Simulation summary

2H-copper aluminum oxide (P6_3/mmc), Ta_Cu defect, Ta doping level: 12.5%
functional: PBEsol+SOC
remark: doubtful: the moment doesn't fit the electron count, so bands are partly filled on this k-mesh
total magnetic moment per cell: 1.38 μB
largest atomic spin magnetic moment: 0.579 μB
magnitude of the largest atomic orbital magnetic moment: 0.051 μB

LaSe2 (C2/m), Sb substituting for Se (next to 4 La and 1 Se), 1 in 16
functional: r²SCAN
total magnetic moment per cell: 1 μB
largest atomic spin magnetic moment: 0.260 μB